Computed values

When a (100) slab of cubic FeCo10B3 in Fm-3m is calculated with DFT-r2SCAN, the surface energy is 2.72 J/m2.
We ran DFT-r2SCAN on the (21-30) surface of Fe3Sb in P63/mmc (remark: perhaps lowered by a distortion) and found that its surface energy is 0.98 J/m2.
When a (331) slab of cubic Fe2VGa in Fm-3m is calculated with DFT-r2SCAN, the surface energy is 2.36 J/m2.
When a (01-18) slab of rhombohedral LaAlO3 in R-3c is calculated with DFT-r2SCAN, the surface energy is 1.59 J/m2.
When a (2-1-13) slab of rhombohedral Mn2O3 in R-3 is calculated with r2SCAN+U (remark: perhaps lowered by a distortion), the surface energy is 1.08 J/m2.
We ran r2SCAN+rVV10 on a (110) slab of monoclinic Mn(SCN)2 in C2/m and found that its surface energy is 0.24 J/m2.
When the (111) surface of CoMnTe in F-43m is calculated with DFT-r2SCAN, the surface energy is 1.07 J/m2.
We ran DFT-r2SCAN on a (100) slab of monoclinic LiAsSe2 in Cc (remark: may be polar) and found that its surface energy is 0.19 J/m2.
When a (110) slab of tetragonal MgBeSi2 in P4_2/nmc is calculated with DFT-r2SCAN, the surface energy is 0.70 J/m2.
When a (100) slab of tetragonal ordered Mg0.125Hg0.875Te in P-4m2 is calculated with r2SCAN+rVV10, the surface energy is 0.29 J/m2.
We ran DFT-r2SCAN on the (01-12) surface of V2Mn3Ga in P-3m1 and found that its surface energy is 1.91 J/m2.
We ran DFT-r2SCAN on a (10-11) slab of hexagonal WAlCN in P6_3mc (remark: may be polar) and found that its surface energy is 3.05 J/m2.